First-principles data

Crystal & Symmetry & Case & Method & Result \\
\hline
Mn₃Mo & Immm & under biaxial strain of -0.8% in the (001) plane & PBEsol+SOC & density of electronic states g(E) within roughly 0.2 eV on either side of the Fermi level 1.363 states/eV per atom; largest on-site spin moment 1.520 Bohr magnetons; magnitude of the largest atomic orbital magnetic moment 0.008 Bohr magnetons \\
TaTiSi4 & C2/m & - & SG4 & density of electronic states g(E) within roughly 0.2 eV on either side of the Fermi level 0.485 states/eV per atom \\
Ni2Ga2Al & P-3m1 & - & DFT (PBEsol) & density of electronic states g(E) within roughly 0.2 eV on either side of the Fermi level 0.267 states/eV per atom; ħω_p (directional average) 5.563 eV; bare in-plane plasma frequency ωp,ab 5.802 eV; c-axis Drude plasma frequency 5.050 eV; (ρλ)_avg over directions 12.95 10⁻¹⁶ Ω m²; resistivity–mean free path product in the basal plane 12.03 10⁻¹⁶ Ω m² \\
InAl3P4 & I4/mmm & on the lattice of InAl3As4 & DFT (PBEsol) & density of electronic states g(E) within roughly 0.2 eV on either side of the Fermi level 0.517 states/eV per atom \\
Ti₂AlN MAX phase & - & [0001]–[112̄0] shear strain: +3.38% & optB88-vdW & density of electronic states g(E) within roughly 0.2 eV on either side of the Fermi level 0.478 states/eV per atom; ΔE vs. the undeformed cell 5.952 meV/atom; τ 4.271 GPa \\
TiAuZnGa & Pmmm & - & HSE06 hybrid DFT & density of electronic states g(E) within roughly 0.2 eV on either side of the Fermi level 0.423 states/eV per atom; mean carrier speed at the Fermi energy 5.536 10⁵ m/s; modulus of rigidity (Hill average) 55.19 GPa; Hill-averaged Young's modulus 144.7 GPa; ν (Hill average) 0.311; polycrystalline longitudinal sound velocity 4.484 km/s \\
TaZr₂W₃C₃ & P3m1 & - & rSCAN & density of electronic states g(E) within roughly 0.2 eV on either side of the Fermi level 0.411 states/eV per atom \\
HfTa2W3 & P-3m1 & - & rev-vdW-DF2 & density of electronic states g(E) within roughly 0.2 eV on either side of the Fermi level 0.992 states/eV per atom \\
Ba₃GeN & Pm3̄m & - & vdW-DF-cx & density of electronic states g(E) within roughly 0.2 eV on either side of the Fermi level 1.384 states/eV per atom \\
WNb & Fd-3m & on the lattice of TaNb & MS0 & density of electronic states g(E) within roughly 0.2 eV on either side of the Fermi level 0.740 states/eV per atom; mean carrier speed at the Fermi energy 6.583 10⁵ m/s \\
Ti2Ni & I4/mmm & on the lattice of Ti2Pd & MVS & density of electronic states g(E) within roughly 0.2 eV on either side of the Fermi level 0.827 states/eV per atom; mean carrier speed at the Fermi energy 3.275 10⁵ m/s \\
La4NiAl3 & Pmm2 & on the lattice of La4NiGa3 & WC & density of electronic states g(E) within roughly 0.2 eV on either side of the Fermi level 1.057 states/eV per atom \\
Ta₅Cr & C2/m & ε_[001] = +1%, uniaxial & DFT (PBEsol) & density of electronic states g(E) within roughly 0.2 eV on either side of the Fermi level 1.210 states/eV per atom; ΔE vs. the undeformed cell 0.965 meV/atom; uniaxial stress σ (positive in tension) 1.815 GPa \\
V4Mo & R-3m & at 8 GPa & r2SCAN+SOC & density of electronic states g(E) within roughly 0.2 eV on either side of the Fermi level 1.307 states/eV per atom \\
NbMo₄Pt₂Cu & P4̄m2 & - & HISS & density of electronic states g(E) within roughly 0.2 eV on either side of the Fermi level 0.479 states/eV per atom \\
NiAs-type SnCu & - & under biaxial strain of +2% in the (0001) plane & MS-B86bl & density of electronic states g(E) within roughly 0.2 eV on either side of the Fermi level 0.327 states/eV per atom; mean carrier speed at the Fermi energy 11.86 10⁵ m/s; half-trace of the in-plane stress tensor (compression negative) 3.481 GPa \\